Compound, Space group, Case, Method, Remark, Result, experiment
monoclinic Na3CuSc2In2S8 (205), P2/m, -, r²SCAN+rVV10, -, IP 4.8 eV, -
cubic Li3Zn3GaAs4, P-43m, -, r2SCAN, -, atomic volume 18 Å³ per atom, -
Si, P2/m, -, r2SCAN, -, maximum on-site magnetic moment 0.23 μ_B; magnetization 0.00 T; E(lowest non-FM order) − E(FM) -7 meV per magnetic atom, -
orthorhombic CsTi2As2O, Amm2, -, r2SCAN, the magnetic order is undecided, maximum on-site magnetic moment 0.18 μ_B; magnetization 0.04 T; spin polarization ratio at the Fermi energy (absolute value) 39 %; E(lowest non-FM order) − E(FM) 0.0 meV per magnetic atom, -
orthorhombic Lu2BiO2 (102), Amm2, -, r2SCAN, -, adsorption energy of the undissociated H2 molecule with the r²SCAN meta-GGA -0.13 eV, -
triclinic Hf7AsO16, P1, -, HSE06, -, computed bandgap 3.4 eV, -
triclinic CsSe3S3, P1, -, r²SCAN+rVV10, -, formation enthalpy -0.4 eV per atom, -
rhombohedral Ti3Pt2Au2C2, R-3m, -, r2SCAN, with spin-orbit coupling, decomposition energy ΔEd (compound minus competing phases) 94 meV atom⁻¹, -
SnNb2O7, C2/c, -, r2SCAN, -, formation enthalpy -2.6 eV per atom, -
Mo2GeC, R-3m, -, r2SCAN, -, atomic volume 13 Å³ per atom, -
orthorhombic Ga23Sn2As23, Pmm2, -, r2SCAN, -, G-modulus 45 GPa; Young modulus 112 GPa, -
triclinic Zn9O8(OH)F, P1, -, HSE06+D3, -, formation enthalpy -1.5 eV per atom, -
monoclinic TaMoO5, C2/m, -, r²SCAN+U, -, G-modulus 51 GPa; Young modulus 139 GPa, -
Gd4Hf3O12, R3, -, r2SCAN, -, bulk modulus 184 GPa, -
triclinic PtSbI, P-1, -, HSE06, -, computed direct band gap 0.53 eV, -
rhombohedral V6MoSe11S3, R3, -, r²SCAN+rVV10, the magnetic order is undecided, magnetic moment 0.3 μB per atom, -
hexagonal Ti13Nb2Al3Sb9, P63/mcm, O at an interstitial site, r2SCAN, -, binding energy Eb of one inserted O atom 2.23 eV; effective volume of one added oxygen atom 14.3 Å^3; change in total magnetic moment of the cell on adding one O atom 0.00 μ_B, -
trigonal GeSi3O, P3, -, a fit to the RPA's screening (on r²SCAN's bands), -, inverse screening length 1.20 Å⁻¹, -
Hf2Cd3In2Sn, Pmmm, -, r2SCAN, -, density 10.21 g/cc; decomposition energy ΔEd (compound minus competing phases) 78 meV atom⁻¹; cohesive energy (E_coh) 3.13 eV per atom; density of states at the Fermi energy 0.36 per eV per atom, -
CsAg2I3, Cmcm, -, r²SCAN+rVV10, -, G-modulus 6 GPa; Young modulus 15 GPa, -
trigonal Rb2Cl, P-3m1, -, r²SCAN+rVV10, -, density 2.20 g/cc; cohesive energy (E_coh) 2.45 eV per atom; density of states at the Fermi energy 0.287 per eV per atom, -
trigonal Se4S, P3221, -, r2SCAN, -, formation enthalpy 0.0 eV per atom, -
Ni4Ga2AlSi4P, P-42m, "(101) surface, no spin", r2SCAN, -, surface energy 1.4 J m-2, -
CsLa2Te3, P-3m1, -, r2SCAN, -, atomic volume 40 Å³ per atom, -
monoclinic LiCuHgHfO4, P2/c, -, r2SCAN, -, magnetic moment 0.0 μB per atom, -
trigonal Li6BaCa3P2N8, P-3m1, -, "r²SCAN+U ΔSCF, scaled to measurement", in a strongly distorted host, estimated energy of the first Ce³⁺ 4f–5d absorption band 1.32 eV, -
Ti9VB2Sb6, P312, -, PBEsol, -, atomic volume 16 Å³ per atom, -
tetragonal Ni2GaSi3, P-4m2, -, r2SCAN, -, formation enthalpy -0.4 eV per atom, -
monoclinic Zn2Al2Se5, P21, -, r2SCAN, -, density 4.43 g/cc; decomposition energy ΔEd (compound minus competing phases) 52 meV atom⁻¹; cohesive energy (E_coh) 3.44 eV per atom, -
orthorhombic lead aluminate, Ama2, -, r2SCAN, -, density 5.42 g/cc; decomposition energy ΔEd (compound minus competing phases) 5 meV atom⁻¹; cohesive energy (E_coh) 5.76 eV per atom, PbAl2O4 (P21): density = 5640 kg/m³
rhombohedral ordered YTe0.5Se0.5, R-3m, -, r²SCAN+rVV10, -, bulk modulus 75 GPa, -
cubic In4GeTe4, Pa-3, -, r²SCAN+rVV10, -, mean surface energy of the equilibrium morphology 0.51 J m-2; relative area of the most exposed facet family in the Wulff construction 31 %; flatness of the equilibrium crystal habit 1; elongation ratio of the Wulff shape 1; sphericity of the equilibrium crystal shape 0.97; nanoparticle formation energy (size 5 nm) -0.211 eV per atom, -